DFT results

## tetragonal Ag4SnSe5 (space group #87)
r²SCAN results
B0: 63 GPa

## monoclinic YBiFe6(BO3)8 (space group #3)
r2SCAN+U results
B0: 180 GPa

## monoclinic Sr3IrC4 (space group #12)
r²SCAN results
B0: 60 GPa

## Y3Ni2 (space group Cmmm)
r²SCAN results
B0: 65 GPa